DFT results

crystal; symmetry; system; method; remark; result
Si2CN4; Aea2; nickel incorporated on the silicon sublattice, dopant: Ni, 25%; DD-r²SCANH; -; "computed largest eigenvalue gap in the neighborhood of the Fermi level 2.719 eV; computed energy gap between occupied and unoccupied states 1.576 eV; largest atomic spin magnetic moment 2.010 μ_B"
yttrium platinum zinc silicide Y3PtZn3Si2; P-62m; (10-10) slab, 17.6 Å slab; MS1; doubtful: it includes the strain energy of another functional's geometry; surface formation energy 1.4 J m⁻²
potassium palladium hydride K2PdH6; Fm-3m; -; PBEsol; -; E_f -0.3 eV/atom
Y4P3Bi; Pm-3m; -; HSE06; doubtful: it includes the strain energy of another functional's geometry; E_f -1.5 eV/atom
intermetallic W3Cr2; P4/mmm; (110) slab, 8.6 Å slab; TM; -; density of states within about 0.2 eV of the Fermi energy 0.950 states/eV per atom
intermetallic Ba2Mg3Pt2; C2/m; -; r²SCAN; -; atomic volume 27 Å³ per atom
barium zinc silicide BaZn2Si2; I4/mmm; neutral barium vacancy, 25-atom supercell, referenced to the pure elements; HSE06; doubtful: it includes the strain energy of another functional's geometry; defect formation energy 3.2 eV
LaFeO3 (lanthanum ferrite); Imma; neutral antisite iron on the lanthanum sublattice, cell size N_atoms = 40; r²SCAN; -; "density of states within about 0.4 eV of the Fermi energy 0.215 states/eV per atom; spin polarization near the Fermi level -41.53 %; cell spin magnetic moment 44.6 μ_B; largest atomic spin magnetic moment 4.045 μ_B"